{"formula": "ZnHfTa2O8", "sg": "P2, monoclinic", "xc": "HSE06 hybrid DFT", "net moment [μB/atom]": 0.00}
{"formula": "La2WN4", "sg": "Aea2, orthorhombic", "xc": "r2SCAN meta-GGA", "net moment [μB/atom]": 0.00}
{"formula": "Rh6Pt3Sn", "sg": "R-3m, rhombohedral", "xc": "r2SCAN meta-GGA", "net moment [μB/atom]": 0.06}
{"formula": "ordered In0.5Ga0.25Al0.25As", "sg": "Pc, monoclinic", "xc": "r2SCAN meta-GGA", "net moment [μB/atom]": 0.00}
{"formula": "ordered PdSn0.5Ge0.5", "sg": "P2_1/m, monoclinic", "xc": "r2SCAN meta-GGA", "net moment [μB/atom]": 0.00}
{"formula": "MgZnSi2As4", "sg": "I-4", "xc": "r2SCAN+rVV10", "net moment [μB/atom]": 0.00}
{"formula": "Na20Ag3BiGe8Se28", "sg": "P2, monoclinic", "xc": "HSEsol", "net moment [μB/atom]": 0.00}
{"formula": "HfZr2C2Te", "sg": "P63/mmc", "xc": "r2SCAN meta-GGA", "net moment [μB/atom]": 0.00}